First-principles data

r2SCAN meta-GGA run on MnFe6Ge6 (P6/mmm) (remark: doubtful) finished: shear modulus (Hill average) = 73.20 GPa, Young's modulus (Hill average) = 183.9 GPa, elastic constant C11 = 252.6 GPa, elastic constant C12 = 85.54 GPa, elastic constant C13 = 47.56 GPa, elastic constant C33 = 265.7 GPa
r2SCAN+rVV10 run on Co4Pt3 intermetallic (I4/mmm) finished: magnetic moment = 1.25 μB per atom
DFT (PBEsol) run on Ti2MoAl3 (Cmmm) (remark: without LO-TO splitting) finished: highest zone-center phonon = 341 cm⁻¹
HSE06 hybrid DFT run on Cd3ZnS3Te (P1), neutral Te vacancy (next to 2 Cd and 2 Zn), 32-atom cell finished: theoretical widest gap near the Fermi level = 1.812 eV, theoretical gap between filled and empty levels = 1.812 eV